First-principles data

HSE06 run on Y2IrPdC (P4/mmm), neutral Ir vacancy (VIr), 40 atoms per supercell finished: density of states within about 0.4 eV of the Fermi level = 0.318 states/eV per atom
r2SCAN run on BaSrGa2Al2 (P4mm), Ge substituting for Ga (GeGa) (site 1 of 2), sublattice concentration 1/8 finished: density of states within about 0.4 eV of the Fermi level = 0.319 states/eV per atom
r2SCAN run on Zr2MnZn (P4/mmm), neutral Zr-on-Zn antisite (ZrZn), 32 atoms per supercell finished: density of states within about 0.4 eV of the Fermi level = 0.863 states/eV per atom
r2SCAN+rVV10 run on Fe9O10 (P-1) (remark: not the ground state) finished: density of states within about 0.4 eV of the Fermi level = 0.308 states/eV per atom, spin polarisation near the Fermi level = -99.96 %, largest spin moment on one atom = 3.752 μB
BEEF-vdW run on Sr3Pt7Zn2 (C2/m), In substituting for Zn (InZn), sublattice concentration 1/6 finished: density of states within about 0.4 eV of the Fermi level = 0.454 states/eV per atom
r2SCAN+D3(BJ) run on ZrSnS3Se (Cm), Br substituting for S (BrS) (site 4 of 6), x_Br = 16.7% finished: density of states within about 0.4 eV of the Fermi level = 0.168 states/eV per atom
HSE06 run on Ru2B3 (P6_3/mmc), O substituting for B (OB) (6-fold site), sublattice concentration 1/24 finished: density of states within about 0.4 eV of the Fermi level = 0.241 states/eV per atom
r2SCAN+rVV10 run on BaCoGa6 (P4/mmm), Cu substituting for Co (CuCo), sublattice concentration 1/4 finished: density of states within about 0.4 eV of the Fermi level = 0.423 states/eV per atom
PBEsol run on Hf8C3N2 (C2/m) finished: density of states within about 0.4 eV of the Fermi level = 0.377 states/eV per atom
HSE06 run on Sr2Ag3In6 (P31m), neutral H at an interstitial site (H_i), 33 atoms per supercell finished: density of states within about 0.4 eV of the Fermi level = 0.339 states/eV per atom
r2SCAN run on GeSi5C5Sn (Pm), P substituting for Sn (PSn), sublattice concentration 1/4 finished: density of states within about 0.4 eV of the Fermi level = 0.094 states/eV per atom
HSE06 run on Ta3VPt8Ni4 (I222) finished: density of states within about 0.4 eV of the Fermi level = 0.365 states/eV per atom, spin polarisation near the Fermi level = -10.68 %, largest spin moment on one atom = 1.658 μB
r2SCAN+SOC run on V3B2 (P4/mbm), Sc substituting for V (12-fold site), 1 in 18 finished: density of states within about 0.4 eV of the Fermi level = 0.448 states/eV per atom
r2SCAN+SOC run on ordered Sn1.5Ge3.5C (Cm), Si substituting for Sn (SiSn) (site 1 of 3), sublattice concentration 1/9 finished: density of states within about 0.4 eV of the Fermi level = 0.130 states/eV per atom
BEEF-vdW run on AgCu2 (Fd-3m), neutral Ag-on-Cu antisite, 48-atom cell finished: density of states within about 0.4 eV of the Fermi level = 0.282 states/eV per atom
rMS-RPBEl run on MgLa7 (Fm-3m) finished: density of states within about 0.4 eV of the Fermi level = 1.303 states/eV per atom